DFT results

Sc-Rh-Sn compound ScRh₂Sn₂ in Pmmn by a learned potential, on a structure that the potential relaxed and DFT didn't → MLIP-relaxed volume (no DFT relaxation) 18.74 Å³ per atom, MLIP formation energy (MLIP-relaxed structure, no DFT relaxation) -0.787 eV per atom, MLP-predicted formation energy with respect to competing phases for a structure relaxed by the MLP only, without DFT 30 meV per atom
H₃P₂OBr₃ in Cm by r2SCAN+D3 → E_form -0.47 eV per atom